Calculated properties

Formula  Symmetry  Theory  Remark  Result
orthorhombic AgAl3  Pmmm  optB88-vdW  -  density of states N(E) averaged over approximately EF ± 0.2 eV 0.315 states/eV per atom
orthorhombic AgAsS  Pnma  r²SCAN+D4  doubtful: it includes the strain energy of another functional's geometry  enthalpy of formation -0.15 eV/atom